First-principles data

An In atom (bonded to 5 O at 2.07 to 2.22 Å) in amorphous InGaZnO4 of low density (4.75 g/cm³) (defect-free, quenched sample 4) was studied in r2SCAN meta-GGA (remark: such values missed their lab check, which had only other elements; a learned potential made the glass), where its quadrupole coupling C_Q of ¹¹⁵In equals 209 MHz and its field-gradient asymmetry η equals 0.81.